{"compound": "intermetallic LuHf₂Zr", "space_group": "P6̄m2", "system": "(112̄0) surface, 4.8 Å film", "method": "GGA-PBE", "electronic DOS in a window of about ±0.2 eV centered on the Fermi energy [states/eV per atom]": 1.499}
{"compound": "Zr6CN5", "space_group": "C2/m", "system": "(100) surface, 4.9 Å film", "method": "optB86b-vdW", "remark": "doubtful: the k-mesh, or the interpolation on it, may be too coarse", "electronic DOS in a window of about ±0.2 eV centered on the Fermi energy [states/eV per atom]": 0.518}
{"compound": "rammelsbergite (nickel diarsenide)", "space_group": "Pnnm", "method": "GGA-PBE", "electronic DOS in a window of about ±0.2 eV centered on the Fermi energy [states/eV per atom]": 0.407}
{"compound": "C49 hafnium disilicide", "space_group": "Cmcm", "system": "(100) surface, 9.1 Å film", "method": "GGA-PBEsol", "electronic DOS in a window of about ±0.2 eV centered on the Fermi energy [states/eV per atom]": 0.504}
{"compound": "titanium nickel silicide TiNiSi₄", "space_group": "R3̄m", "system": "(112̄0) surface, 7.3 Å film", "method": "GGA-PBE", "electronic DOS in a window of about ±0.2 eV centered on the Fermi energy [states/eV per atom]": 0.478}
{"compound": "Ge1 Rh2 Si1", "space_group": "Pmc2₁", "method": "r2SCAN meta-GGA", "electronic DOS in a window of about ±0.2 eV centered on the Fermi energy [states/eV per atom]": 0.346}
{"compound": "intermetallic PtSn₄", "space_group": "Ccce", "system": "(110) surface, 8.4 Å film", "method": "WC", "electronic DOS in a window of about ±0.2 eV centered on the Fermi energy [states/eV per atom]": 0.486}
{"compound": "InP", "system": "(110) film, about 10 Å thick, with Ga for the outermost In", "method": "GGA-PBE", "remark": "doubtful", "electronic DOS in a window of about ±0.2 eV centered on the Fermi energy [states/eV per atom]": 0.523}
{"compound": "titanium molybdenum carbide TiMoC", "space_group": "P3m1", "system": "(112̄0) surface, 6.0 Å film", "method": "GGA-PBEsol", "electronic DOS in a window of about ±0.2 eV centered on the Fermi energy [states/eV per atom]": 0.877}
{"compound": "TiSnS4", "space_group": "P2/m", "method": "PBE+D3(BJ)", "electronic DOS in a window of about ±0.2 eV centered on the Fermi energy [states/eV per atom]": 0.160}
{"compound": "intermetallic Pt₂Ga₃", "space_group": "P3̄m1", "system": "(0001) surface, 21.0 Å film", "method": "GGA-PBE", "electronic DOS in a window of about ±0.2 eV centered on the Fermi energy [states/eV per atom]": 0.225}
{"compound": "hafnium titanium nitride HfTiN₂", "space_group": "P4/nmm", "method": "GGA-PBE", "electronic DOS in a window of about ±0.2 eV centered on the Fermi energy [states/eV per atom]": 0.404, "Voigt–Reuss–Hill shear modulus [GPa]": 163.3, "isotropic Young's modulus in the Voigt–Reuss–Hill (VRH) scheme [GPa]": 404.4, "elastic constant C11 [GPa]": 479.6, "elastic constant C12 [GPa]": 205.5, "elastic constant C13 [GPa]": 110.0}
{"compound": "β-MoB", "space_group": "Cmcm", "system": "(001) surface, 6.1 Å film", "method": "DFT-LDA", "electronic DOS in a window of about ±0.2 eV centered on the Fermi energy [states/eV per atom]": 0.663}
{"compound": "iridium(IV) oxide", "space_group": "P4₂/mnm", "system": "(001) surface, 4.7 Å film", "method": "GGA-PBE", "electronic DOS in a window of about ±0.2 eV centered on the Fermi energy [states/eV per atom]": 1.068}
{"compound": "RuNiSi4", "space_group": "P4/mmm", "system": "(101) surface, 9.5 Å film", "method": "GGA-PBE", "electronic DOS in a window of about ±0.2 eV centered on the Fermi energy [states/eV per atom]": 0.526}
{"compound": "NbMoB4", "space_group": "P6/mmm", "system": "(11-20) surface, 4.6 Å film", "method": "GGA-PBE", "electronic DOS in a window of about ±0.2 eV centered on the Fermi energy [states/eV per atom]": 0.217}